| Compound | Space group | Functional | Elastic constant C44 [GPa] | Poisson's ratio (Hill average) | Longitudinal speed of sound in a polycrystal [km/s] | Transverse speed of sound in a polycrystal [km/s] | Elastic Debye temperature [K] |
|---|---|---|---|---|---|---|---|
| Cd2SPo | I-42d | PET-MAD-S 1.6 (machine-learned potential) | 19.12 | 0.365 | 3.193 | 1.471 | 157.0 |